{"formula": "GeSe2", "sg": "P-3m1", "xc": "PBE+D3(BJ)", "energy of formation [eV/atom]": -0.17, "measured": "GeSe2 (phase not stated): formation enthalpy -93.2 kJ/mol (298.15 K)"}
{"formula": "In₃AlPNSb₂", "sg": "Pmm2", "case": "(2,2) superlattice", "xc": "PBEsol", "density [g/cm³]": 5.486, "mean distance to the nearest neighbour [Å]": 2.434, "lattice constant a [Å]": 3.926, "lattice constant b [Å]": 4.259, "lattice constant c [Å]": 23.89, "mean distance from N to its 2 nearest neighbours [Å]": 2.150}
{"formula": "In₂PAs", "sg": "P4̄m2", "xc": "r2SCAN+rVV10", "mean electron mass [m_e]": 0.04}
{"formula": "In₂AlGaSb₄", "sg": "Pm", "case": "(2,2) superlattice", "xc": "PBEsol", "calculated band gap [eV]": 0.00}
{"formula": "In2AlAs2Sb", "sg": "Imm2", "xc": "PET-OMat-S (machine-learned potential)", "energy of formation [eV/atom]": -0.22}
{"formula": "tetragonal WO₃", "sg": "P4/nmm", "xc": "HSE06@PBE", "calculated band gap [eV]": 2.21, "measured": "WO3 (P21/c): band gap 2.75 eV (crystalline)"}
{"formula": "Li2BrCl", "sg": "P-3m1", "case": "3 + 3 superlattice", "xc": "HSEsol", "calculated band gap [eV]": 6.05}
{"formula": "Pd₂GeSi", "sg": "Pmn2₁", "xc": "PW91", "density of states within about 0.4 eV of the Fermi level [states/eV per atom]": 0.285}
{"formula": "MoS2", "case": "sheet, two layers, parallel, S over S", "xc": "LDA", "calculated band gap [eV]": 1.50}
{"formula": "Mg₂CdZnS₄", "sg": "C2/m", "xc": "GLLB-SC", "calculated band gap [eV]": 2.67}
{"formula": "InSe", "case": "nanosheet", "xc": "LDA", "energy of formation [eV/atom]": -0.46}
{"formula": "Ga₂PSb", "sg": "R3m", "xc": "PET-OMat-S (machine-learned potential)", "energy of formation [eV/atom]": -0.20}
{"formula": "AlGaN₂", "sg": "P3m1", "case": "(3,3) superlattice", "xc": "HSE06@PBE", "calculated band gap [eV]": 3.71}
{"formula": "TiPtSiGe", "sg": "Pm", "case": "(1,1) superlattice", "xc": "PET-OMAD-S (machine-learned potential)", "bulk modulus [GPa]": 146}
{"formula": "InS", "case": "nanosheet", "xc": "LDA", "ionization energy [eV]": 6.59}
{"formula": "MnFeNi₂", "sg": "I4/mmm", "xc": "r²SCAN", "density of states within about 0.4 eV of the Fermi level [states/eV per atom]": 0.616, "spin polarisation near the Fermi level [%]": -54.58, "largest spin moment on one atom [μB]": 3.663}
{"formula": "ZrRu₃C", "sg": "Pm3̄m", "xc": "PBE", "lattice constant a [Å]": 4.090, "density [g/cm³]": 9.864, "mean distance to the nearest neighbour [Å]": 2.214, "mean distance from Zr to its 12 nearest neighbours [Å]": 2.892}
{"formula": "V2CAs", "sg": "P63/mmc", "xc": "WC", "remark": "doubtful: it includes the strain energy of another functional's geometry", "energy of formation [eV/atom]": -0.60}
{"formula": "CdHgAs₄", "sg": "F222", "case": "(1,1) superlattice", "xc": "PET-OMAD-S (machine-learned potential)", "volume [Å³/atom]": 25.1}
{"formula": "PtSe₂", "case": "nanosheet, bilayer, parallel stacking, Se over Pt", "xc": "HSE06@PBE", "ionization energy [eV]": 5.39}
{"formula": "BiSbSe₂Te", "case": "nanosheet, bilayer, one layer rotated by 180°, Se directly above Se", "xc": "PBE+D3", "ionization energy [eV]": 5.41}
{"formula": "GeCAs₂O", "sg": "Cc", "xc": "MACE-MPA-0 (machine-learned potential)", "volume [Å³/atom]": 17.9}
{"formula": "SrCaCo₂O₄", "sg": "P4/mmm", "case": "(2,2) superlattice", "xc": "PBE", "net moment [μB/atom]": 0.52}
{"formula": "TaNbW₂Mo₂", "sg": "Amm2", "case": "(1,1) superlattice", "xc": "LDA", "density [g/cm³]": 14.54, "mean distance to the nearest neighbour [Å]": 2.703, "lattice constant a [Å]": 3.162, "lattice constant b [Å]": 4.497, "lattice constant c [Å]": 13.39, "mean distance from Ta to its 8 nearest neighbours [Å]": 2.757}